1. Fe2SiO4 [Pnma], at 300 K: r²SCAN+U lattice thermal conductivity κL 4.0 W m⁻¹ K⁻¹, isotopically pure κph 4.0 W m⁻¹ K⁻¹, lattice thermal conductivity κL for 100 nm grains 3.3 W m⁻¹ K⁻¹, thermal diffusivity of the lattice 1.5 mm²/s, heat capacity at constant volume (Cv) 2.71 MJ/(m³ K), anharmonic phonon line width in % of frequency (heat-capacity-weighted average) 3.2; vs observed: thermal conductivity = 3 W/(m K) (fayalite, 293 K)
2. Ca3Ga2P4 [C2/c], calculated at 300 K: DFT (r2SCAN) lattice thermal conductivity κL 2.0 W m⁻¹ K⁻¹, isotopically pure κph 2.1 W m⁻¹ K⁻¹, lattice thermal conductivity κL for 100 nm grains 1.5 W m⁻¹ K⁻¹, thermal diffusivity of the lattice 1.2 mm²/s, heat capacity at constant volume (Cv) 1.70 MJ/(m³ K), anharmonic phonon line width in % of frequency (heat-capacity-weighted average) 2.8
3. S2Tb [P2_1/c], calculated at 600 K: DFT (r2SCAN) phononic part of the thermal conductivity for heat flow along the crystallographic a axis 1.4 W m⁻¹ K⁻¹, κ_lat (b axis) 1.6 W m⁻¹ K⁻¹, κL along c 1.5 W m⁻¹ K⁻¹
4. K2MgMo2O8·2H2O [P-1], calculated at 300 K: DFT (r2SCAN) phononic part of the thermal conductivity for heat flow along the crystallographic a axis 2.0 W m⁻¹ K⁻¹, κ_lat (b axis) 1.7 W m⁻¹ K⁻¹, κL along c 1.6 W m⁻¹ K⁻¹
5. Rb4LaCe3S8 [R-3m], at 600 K: r²SCAN+rVV10 lattice thermal conductivity κL 1.7 W m⁻¹ K⁻¹, isotopically pure κph 1.7 W m⁻¹ K⁻¹, lattice thermal conductivity κL for 100 nm grains 1.4 W m⁻¹ K⁻¹, thermal diffusivity of the lattice 1.3 mm²/s, heat capacity at constant volume (Cv) 1.37 MJ/(m³ K), anharmonic phonon line width in % of frequency (heat-capacity-weighted average) 4.4
6. SrCuP2O7 [P21/c], at 300 K: DFT (r2SCAN) phononic part of the thermal conductivity for heat flow along the crystallographic a axis 2.0 W m⁻¹ K⁻¹, κ_lat (b axis) 2.6 W m⁻¹ K⁻¹, κL along c 2.6 W m⁻¹ K⁻¹
7. NaDySe2 [R-3m], at 600 K: r²SCAN+rVV10 lattice thermal conductivity κL 1.8 W m⁻¹ K⁻¹, isotopically pure κph 1.8 W m⁻¹ K⁻¹, lattice thermal conductivity κL for 100 nm grains 1.6 W m⁻¹ K⁻¹, thermal diffusivity of the lattice 1.1 mm²/s, heat capacity at constant volume (Cv) 1.64 MJ/(m³ K), anharmonic phonon line width in % of frequency (heat-capacity-weighted average) 4.5
8. Mg2N3V [Cmc2_1], calculated at 600 K: DFT (r2SCAN) phononic part of the thermal conductivity for heat flow along the crystallographic a axis 14 W m⁻¹ K⁻¹, κ_lat (b axis) 16 W m⁻¹ K⁻¹, κL along c 18 W m⁻¹ K⁻¹
9. AsGeNSr2 [P2_1/m], calculated at 300 K: DFT (r2SCAN) phononic part of the thermal conductivity for heat flow along the crystallographic a axis 2.3 W m⁻¹ K⁻¹, κ_lat (b axis) 3.1 W m⁻¹ K⁻¹, κL along c 2.2 W m⁻¹ K⁻¹
10. MnFeTi2O6 [P1], at 300 K: r²SCAN+U lattice thermal conductivity κL 7.4 W m⁻¹ K⁻¹, isotopically pure κph 7.4 W m⁻¹ K⁻¹, lattice thermal conductivity κL for 100 nm grains 4.8 W m⁻¹ K⁻¹, thermal diffusivity of the lattice 2.5 mm²/s, heat capacity at constant volume (Cv) 2.96 MJ/(m³ K), anharmonic phonon line width in % of frequency (heat-capacity-weighted average) 2.6
11. SrCaZnBi2 [Cmc21], at 300 K: r²SCAN+rVV10 phononic part of the thermal conductivity for heat flow along the crystallographic a axis 1.9 W m⁻¹ K⁻¹, κ_lat (b axis) 1.2 W m⁻¹ K⁻¹, κL along c 1.0 W m⁻¹ K⁻¹
12. OZr3 [R-3c], calculated at 600 K: DFT (r2SCAN) (remark: metallic, and in good metals electrons carry most of the heat; by r2SCAN, their part is 13 W/(m K) at 300 K; the lattice part leaves out scattering by electrons, so may be too high) phononic part of the thermal conductivity for heat flow along the crystallographic a axis 7.7 W m⁻¹ K⁻¹, κ_lat (b axis) 7.7 W m⁻¹ K⁻¹, κL along c 9.3 W m⁻¹ K⁻¹
13. BCo [Pnma], calculated at 600 K: DFT (r2SCAN) phononic part of the thermal conductivity for heat flow along the crystallographic a axis 9.3 W m⁻¹ K⁻¹, κ_lat (b axis) 16 W m⁻¹ K⁻¹, κL along c 19 W m⁻¹ K⁻¹
14. CdNaO4V [Cmcm], calculated at 300 K: DFT (r2SCAN) phononic part of the thermal conductivity for heat flow along the crystallographic a axis 2.4 W m⁻¹ K⁻¹, κ_lat (b axis) 2.1 W m⁻¹ K⁻¹, κL along c 2.8 W m⁻¹ K⁻¹
15. VSbSe3 [Pnma], at 300 K: r²SCAN+rVV10 phononic part of the thermal conductivity for heat flow along the crystallographic a axis 1.5 W m⁻¹ K⁻¹, κ_lat (b axis) 5.7 W m⁻¹ K⁻¹, κL along c 0.88 W m⁻¹ K⁻¹
16. CrS3V [P2_1/m], calculated at 300 K: DFT (r2SCAN) phononic part of the thermal conductivity for heat flow along the crystallographic a axis 8.3 W m⁻¹ K⁻¹, κ_lat (b axis) 17 W m⁻¹ K⁻¹, κL along c 7.4 W m⁻¹ K⁻¹